Task: estimate the DFT-PBE result for fcc copper (under uniaxial strain of +3% in the [111] direction).
Answer: resistivity–mean free path product in the basal plane 6.797 10⁻¹⁶ Ω m², (ρλ)_c 6.897 10⁻¹⁶ Ω m², E(ε) − E(0) 6.330 meV per atom and σ_uniaxial (tensile > 0) 5.705 GPa

Task: estimate the DFT-PBEsol result for C2 Hf1 Nb1 in P4/mmm, no. 123 (lattice parameters set to TaNbC2 values).
Answer: resistivity–mean free path product in the basal plane 10.12 10⁻¹⁶ Ω m² and (ρλ)_c 8.696 10⁻¹⁶ Ω m²